First-principles data

We ran DFT-PBEsol on ThNF (space group R-3m, #166) ((0001) in-plane biaxial strain of +2.25%, no out-of-plane cell relaxation) and found that its energy relative to the unstrained cell is 16.68 meV/atom and its mean in-plane stress, positive in tension is 7.300 GPa.

When In<sub>4</sub>Al<sub>2</sub>PSb<sub>5</sub> (space group P3m1, #156) (under biaxial strain of -3% in the (0001) plane) is calculated with DFT-r2SCAN, the energy relative to the unstrained cell is 19.70 meV/atom and the mean in-plane stress, positive in tension is -3.473 GPa.

We ran PET-MAD-S 1.6 (machine-learned potential) on infinite-layer CaCuO<sub>2</sub> ([110] axis strained uniaxially by +0.75%) and found that its energy relative to the unstrained cell is 0.666 meV/atom and its uniaxial stress, positive in tension is 2.471 GPa.

We ran DFT-r2SCAN on Y<sub>2</sub>ScInN<sub>4</sub> (yttrium scandium indium nitride) (space group P4mm, #99) ((001) in-plane biaxial strain of +2%, no out-of-plane cell relaxation) and found that its energy relative to the unstrained cell is 12.33 meV/atom and its mean in-plane stress, positive in tension is 7.254 GPa.

We ran optB86b-vdW on IrAsTe (space group Pmn2<sub>1</sub>, #31) (under biaxial strain of -2% in the (100) plane) and found that its energy relative to the unstrained cell is 13.53 meV/atom and its mean in-plane stress, positive in tension is -5.461 GPa.

We ran rigid-ion Morse (force field) on 2H-ScCuO<sub>2</sub> ([1-100] axis strained uniaxially by -1%) and found that its energy relative to the unstrained cell is 0.797 meV/atom and its uniaxial stress, positive in tension is -2.004 GPa.

We ran r2SCAN+D3(BJ) on BNbO<sub>4</sub> (space group F-43m, #216) (under biaxial strain of +1% in the (001) plane) and found that its energy relative to the unstrained cell is 1.351 meV/atom and its mean in-plane stress, positive in tension is 1.190 GPa.

When wurtzite BeSe (space group P63mc) (+3% biaxial strain in the (11-20) plane) is calculated with PET-OMat-S (machine-learned potential), the energy relative to the unstrained cell is 16.53 meV/atom and the mean in-plane stress, positive in tension is 4.823 GPa.

We ran DFT-r2SCAN on InSb-I (under biaxial strain of +4.5% in the (111) plane) and found that its energy relative to the unstrained cell is 36.85 meV/atom and its mean in-plane stress, positive in tension is 3.506 GPa.

When Ba<sub>2</sub>CuAgCd<sub>2</sub>S<sub>5</sub> (space group Cm, #8) ((001) in-plane biaxial strain of +2.25%, no out-of-plane cell relaxation) is calculated with MACE-MPA-0+D3(BJ) (machine-learned potential), the energy relative to the unstrained cell is 8.198 meV/atom and the mean in-plane stress, positive in tension is 2.358 GPa.

We ran MS1 on zinc-blende MgSe (space group F-43m) (-0.75% biaxial strain in the (110) plane) and found that its energy relative to the unstrained cell is 0.821 meV/atom and its mean in-plane stress, positive in tension is -0.633 GPa.

When BeZnSeTe (space group Pmm2, #25) ([001] axis strained uniaxially by +1.2%) is calculated with SCAN, the energy relative to the unstrained cell is 0.561 meV/atom and the uniaxial stress, positive in tension is 0.829 GPa.